Calculations on LaEu2PdPt2Pb3 (space group Amm2) with r²SCAN yield a La-site V_zz of 4.77 ×10²¹ V/m² and an asymmetry parameter η of the Eu EFG tensor of 0.13.
With r²SCAN, we obtain for La₆CoIrPt₂ (space group R3, rhombohedral) an Ir-site V_zz of 0.25 ×10²¹ V/m² and an asymmetry parameter η of the Ir EFG tensor of 0.00.